First-principles data

[r²SCAN] Ru2BiO6 [P-31m, No. 162]: density of states within about 0.2 eV of the Fermi level = 0.814 states/eV per atom
[r²SCAN] YSc4Hf [Amm2], (010) surface, 9.8 Å film: density of states within about 0.2 eV of the Fermi level = 1.426 states/eV per atom
[r2SCAN+SOC] (11-20) TiSe surface [P-6m2, No. 187], 10.1 Å thick film: density of states within about 0.2 eV of the Fermi level = 0.515 states/eV per atom
[r²SCAN] V5W4Ru, (101)-cut slab, film thickness ~9 Å, {510}-oriented with respect to the parent cubic axes, Ta in place of the outermost V: density of states within about 0.2 eV of the Fermi level = 0.826 states/eV per atom
[HSE06] (11-20) FeCo4Ni surface [P3m1, No. 156], 3.7 Å thick film (remark: doubtful: the cells may differ in a second way, such as a distortion that only some of them made, so their differences needn't come from the stated change): density of states within about 0.2 eV of the Fermi level = 0.157 states/eV per atom, spin polarisation near the Fermi level = 35.68 %
[r2SCAN-L] SbP [P-1, No. 2]: density of states within about 0.2 eV of the Fermi level = 0.177 states/eV per atom, mean Fermi velocity = 9.538 10⁵ m/s
[HSE06] (110) AuSb surface [Fm-3m, No. 225], 6.0 Å thick film: density of states within about 0.2 eV of the Fermi level = 0.461 states/eV per atom
[r²SCAN] (010) Ru5Rh surface [Cm, No. 8], 6.7 Å thick film: density of states within about 0.2 eV of the Fermi level = 1.298 states/eV per atom
[HSE12s] LaPtPdGa2 [P4/nmm]: density of states within about 0.2 eV of the Fermi level = 0.588 states/eV per atom
[GGA-PBEsol] (10-11) Ni2AuSn2Sb2 surface [R-3m, No. 166], 11.0 Å thick film: density of states within about 0.2 eV of the Fermi level = 0.543 states/eV per atom
[GGA-PBEsol] LaAuGe, (11-20)-cut slab, film thickness ~9 Å, plane indexed on the ordered lattice: density of states within about 0.2 eV of the Fermi level = 0.676 states/eV per atom
[v2-sregTM] Nb2CN [P-6m2], (11-20) surface, 7.5 Å film: density of states within about 0.2 eV of the Fermi level = 0.663 states/eV per atom
[BEEF-vdW] (11-20) HgSbAs surface [P3m1, No. 156], 15.8 Å thick film: density of states within about 0.2 eV of the Fermi level = 0.126 states/eV per atom
[GGA-PBEsol] (001) ZnSn4 surface [Ccce, No. 68], 9.8 Å thick film (remark: doubtful): density of states within about 0.2 eV of the Fermi level = 0.333 states/eV per atom
[WC] MgAg3, (0001) film, about 7 Å thick, with Zn for the outermost Ag (remark: doubtful): density of states within about 0.2 eV of the Fermi level = 0.443 states/eV per atom
[HSE06] Zr2C [R-3m]: density of states within about 0.2 eV of the Fermi level = 0.452 states/eV per atom, mean Fermi velocity = 4.719 10⁵ m/s
[r²SCAN] Ba3IrO6, (010)-cut slab, around 12 Å in thickness, indices relative to the ordered structure's axes, outermost O exchanged for S: density of states within about 0.2 eV of the Fermi level = 0.294 states/eV per atom, spin polarisation near the Fermi level = -99.92 %, largest spin moment on one atom = 1.229 μB
[r2SCAN+rVV10] (10-10) WCr2 surface [P63/mmc, No. 194], 4.1 Å thick film: density of states within about 0.2 eV of the Fermi level = 1.110 states/eV per atom
[r²SCAN] (100) TiBi4 surface [P4/mcc, No. 124], 13.9 Å thick film (remark: doubtful): density of states within about 0.2 eV of the Fermi level = 0.830 states/eV per atom
[LDA] HfTiNi2 [P21/m], (010) surface, 7.9 Å film: density of states within about 0.2 eV of the Fermi level = 0.953 states/eV per atom
[GGA-PBEsol] UPtSn [P-62m]: density of states within about 0.2 eV of the Fermi level = 2.410 states/eV per atom, spin polarisation near the Fermi level = 72.34 %, largest spin moment on one atom = 2.199 μB
[HSE06] (001) Mg4Co surface [C2/c, No. 15], 11.7 Å thick film: density of states within about 0.2 eV of the Fermi level = 0.337 states/eV per atom, spin polarisation near the Fermi level = 13.76 %, largest spin moment on one atom = 1.777 μB
[r²SCAN] (100) Pd5Au4Ag2 surface [P-1, No. 2], 9.5 Å thick film: density of states within about 0.2 eV of the Fermi level = 0.500 states/eV per atom
[BEEF-vdW] (101) Hf4RhCu surface [P4/mmm, No. 123], 12.2 Å thick film: density of states within about 0.2 eV of the Fermi level = 0.806 states/eV per atom
[optB86b-vdW] CaZn [Pm-3m], (110) surface, 20.4 Å film: density of states within about 0.2 eV of the Fermi level = 0.740 states/eV per atom
[r2SCAN+SOC] (10-10) La3RhIn3Sn2 surface [P-62m, No. 189], 19.9 Å thick film: density of states within about 0.2 eV of the Fermi level = 0.453 states/eV per atom
[rVV10] (10-10) Zr3Co2PtAl3 surface [P-62m, No. 189], 6.0 Å thick film: density of states within about 0.2 eV of the Fermi level = 1.109 states/eV per atom
[GGA-PBEsol] SrMnRhGe2 [I-4m2, No. 119]: density of states within about 0.2 eV of the Fermi level = 0.466 states/eV per atom, spin polarisation near the Fermi level = -14.12 %, shear modulus (Hill average) = 54.24 GPa, Young's modulus (Hill average) = 135.4 GPa, elastic constant C11 = 161.7 GPa, elastic constant C12 = 54.50 GPa
[LDA] CaZr4Zn5 [P4/mmm, No. 123]: density of states within about 0.2 eV of the Fermi level = 0.511 states/eV per atom
[HSE06] (100) BaCoAuP surface [P4/nmm, No. 129], 7.6 Å thick film: density of states within about 0.2 eV of the Fermi level = 0.287 states/eV per atom
[HSE12s] (110) BaCaZn surface [P4/nmm, No. 129], 10.9 Å thick film: density of states within about 0.2 eV of the Fermi level = 0.922 states/eV per atom
[HSE06] Ni6In2SnSb [P-6m2, No. 187]: density of states within about 0.2 eV of the Fermi level = 0.422 states/eV per atom